Computed values

When Rb4GaBr5 in #79 is calculated with r2SCAN, the E_f is -1.8 eV/atom. We ran SevenNet-l3i5+D3(BJ) (machine-learned potential) on NaGeAs in #160 and found that its elastic stiffness coefficient c44 is 13.82 GPa, its VRH Poisson's ratio is 0.264, its v_L (polycrystal) is 3.410 km s⁻¹, its polycrystalline shear wave velocity is 1.932 km s⁻¹ and its θ_D from elastic constants is 225.7 K. When Ag5Cu3 in #123 is calculated with PBEsol (remark: without LO-TO splitting), the highest-frequency Γ mode without LO–TO splitting is 207 1/cm. We ran PET-MAD-S 1.6 (machine-learned potential) on La3YSc4Sb4 in #107 ([001]–[100] shear strain: +3.6%) (remark: without LO-TO splitting) and found that its highest-frequency Γ mode without LO–TO splitting is 237 1/cm.